Computed values

[r²SCAN] AlTa2C (space group P63/mmc, #194), nitrogen interstitial defect, ground-state configuration, N adjacent to 3 Al and 2 Ta: d_min(N-Al) = 1.93 angstrom, d_min(N-Ta) = 2.12 angstrom, distance from N to the nearest ideal Al lattice site = 1.78 angstrom